Computed values

| compound | space group | case | theory | remark | result |
|---|---|---|---|---|---|
| ordered Cd0.8Zn0.2S0.8Te0.2 | R3m | (11-20) slab, t_film = 8.3 Å | vdW-DF-cx | - | EA 3.98 eV |
| SrCaCr2O8 | I-4m2 | neutral Cr vacancy (site 2 of 2), 36-atom cell | PBEsol | - | total spin magnetic moment of the cell 6 μ_B; largest local magnetic moment (spin contribution) 1.362 μ_B |
| Ba4Zn6TlGaSn8 | I-42m | - | r2SCAN+SOC | - | ΔEf -0.44 eV per atom |
| MgInAlO4 (magnesium indium aluminum oxide) | Cm | Si_Al (4-fold site), substituted fraction x = 1/4 | r2SCAN | doubtful | total spin magnetic moment of the cell 0.125 μ_B; largest local magnetic moment (spin contribution) 0.015 μ_B |
| InSb (indium antimonide) | P3m1 | Ir_In, substituted fraction x = 1/18 | r2SCAN | - | computed HOMO-LUMO energy gap ΔEHL 0.000 eV |
| AlB2-type TaB2 | P6/mmm | - | HSE06 | - | electronic density of states near the Fermi level (within about 0.4 eV) 0.270 states/eV per atom |
| CdHgTe2 | I-42d | (110) surface, 9.2 Å film | HSE06 | - | computed lowest direct bandgap 1.663 eV |
| TaFeTe2 (tantalum iron telluride) | P3m1 | - | LDA | - | electronic density of states near the Fermi level (within about 0.2 eV) 0.722 states/eV per atom; ⟨vF⟩ 1.804 10⁵ m/s; DOS spin polarization near EF -30.87 %; largest local magnetic moment (spin contribution) 0.410 μ_B |